Computed values

- SSe₂SnTe₃W₂, 2D sheet: MACE-MPA-0 (machine-learned potential) alloy formation energy referenced to the corresponding W₂SnS₄Se₂ and W₂SnTe₄Se₂ sheets 29.48 meV/atom
- S₂Se₂SnTe₂W₂, 2D sheet: PBEsol (remark: doubtful) alloy formation energy referenced to the corresponding W₂SnS₄Se₂ and W₂SnTe₄Se₂ sheets -15.36 meV/atom